Within PET-OMat-S (machine-learned potential), A15 V3Co is found to have a volume of 12.5 Å³ per atom.